Computed values

| compound | case | functional | Si-Cl distance at the transition state (a bond that the reaction forms) [Å] | C-H distance at the transition state (a bond that the reaction forms) [Å] | Cl-H distance at the transition state (a bond that the reaction breaks) [Å] | Si-C distance at the transition state (a bond that the reaction breaks) [Å] | lower bound on the transition state's imaginary frequency [cm-1] |
|---|---|---|---|---|---|---|---|
| α-cristobalite SiO2(101) with 4.9 single silanols per nm² | etch step (*O)3Si(CH3) + HCl(g) → (*O)3SiCl + CH4(g) (HCl replacing CH3), 1.63 nm² cell | r2SCAN+rVV10 | 2.60 | 1.16 | 1.98 | 2.25 | 218 |